Computed values

The neutral point defect $\mathrm{Ag_{i}}$ in Ag$_{9}$InGaBi [P3, no. 143] (simulation box of 36 atoms) was studied in PBE, where its density of states within about 0.4 eV of the Fermi level equals 0.293 states/eV per atom.
Within GFN1-xTB (tight binding), B$_{2}$PN [P4/mmm, no. 123] is found to have a density of states within about 0.4 eV of the Fermi level of 0.395 states/eV per atom and a highest zone-centre vibration of the computed cell of 734.0 cm⁻¹.
In$_{4}$N$_{3}$Br$_{2}$Cl [Cm, no. 8] was studied in PBEsol, where its formation energy equals -0.1 eV per atom.
Within PBEsol, the point defect $\mathrm{Bi_{Nb}}$ (next to 6 N) in Ta$_{2}$Nb$_{2}$CN$_{3}$ [P3m1, no. 156] (25% Bi substitution) is found to have a density of states within about 0.4 eV of the Fermi level of 0.424 states/eV per atom.
An ultrathin sheet of HgSbSe$_{2}$S was studied in PBE, where its mean electron effective mass equals 0.22 electron masses.
A sheet of LiBiCl2Br2 [Cmmm] (3 layers) was studied in PBE+D3(BJ), where its electron affinity equals 4.1 eV.
The (100) face of BaPtSi$_{3}$ [I4mm, no. 107] (6.6 Å thick film) was studied in WC (remark: doubtful), where its density of states within about 0.2 eV of the Fermi level equals 0.532 states/eV per atom.
An ultrathin sheet of SnPt$_{2}$Se$_{6}$ [C2/m, no. 12] (number of layers: 2) was studied in PBE+D3(BJ), where its cleavage energy equals 0.5 J/m².